DFT results

DFT (r2SCAN) predicts that CoIn (P6/mmm) has a largest atomic magnetic moment of 1.72 Bohr magnetons, a saturation magnetization of 0.52 T, an unsigned degree of spin polarisation at EF of 54 % and an energetic preference for ferromagnetism over the lowest-lying alternative ordering of 8 meV per magnetic atom.